Crystal & Symmetry & Case & Theory & Remark & Bond length d of the most stretched Ru–Ru pair at a tensile strain of 10% [Å] & Bond length d of the most stretched Ru–Ru pair at a tensile strain of 10.9% [Å] & Bond length d of the most stretched Ru–Ru pair at a tensile strain of 12.5% [Å] & Bond length d of the most stretched Ru–Ru pair at a tensile strain of 15% [Å] \\
\hline
RuSi & Pm-3m & under a constant hydrostatic pressure of 8 GPa, in tension along [100], other stresses relaxed, stress and strain counted from the hydrostatic state & r²SCAN & past the first instability in r2SCAN & 3.176 & 3.201 & 3.248 & 3.320 \\